HSE06 gives gallium(II) sulfide (I4/mmm) a calculated density of 4.726 g/cc, a mean NN distance of 2.308 Å, a cell length a of 3.759 Å, a cell length c of 10.12 Å and an avg. NN distance at the Ga site (6 neighbors) of 2.580 Å. In the lab, GaS (P63/mmc) shows a density of 3.86 g/cm³ (298 K).
PBEsol predicts that V2FePtNi4Pd4 (P1) has a calculated density of 11.00 g/cc, a mean NN distance of 2.541 Å, a cell length a of 5.245 Å, a lattice parameter b of 5.269 Å, a cell length c of 6.373 Å and an avg. NN distance at the V site (12 neighbors) of 2.625 Å.